KNaLiAsS4 in I-4 by DFT-PBEsol => me* 0.85 m_0
Mg4BiPN6 in Cm by DFT-PBEsol => me* 0.32 m_0
ordered Hf0.25Zr0.75S0.25Se1.75 in P3m1 by HSE06+D3(BJ) => me* 0.46 m_0
scandium aluminum oxide ScAlO3 in R3c by DFT-PBEsol (remark: doubtful) => me* 2.67 m_0
cesium lead iridium hydride CsPbIrH6 in P3m1 by rMGGAC => me* 0.98 m_0
cesium sodium indium chloride CsNa2InCl6 in R3 by DFT-PBEsol => me* 0.71 m_0
LiNbO3-type MgTiO3 by MVS (remark: doubtful) => me* 1.95 m_0
ordered CuIn0.5Al0.5S2 in I-42m by DFT-r2SCAN => me* 0.20 m_0
Na2AsH in I4mm by DFT-PBEsol => me* 0.15 m_0
cesium magnesium gold sulfide CsMgAuS2 in Cmme by DFT-PBEsol => me* 0.40 m_0
thallium magnesium rhodium iodide TlMgRhI6 in P312 by DFT-PBEsol => me* 0.71 m_0
sodium bismuth indium telluride Na2BiInTe4 in P2/m by DFT-r2SCAN => me* 0.30 m_0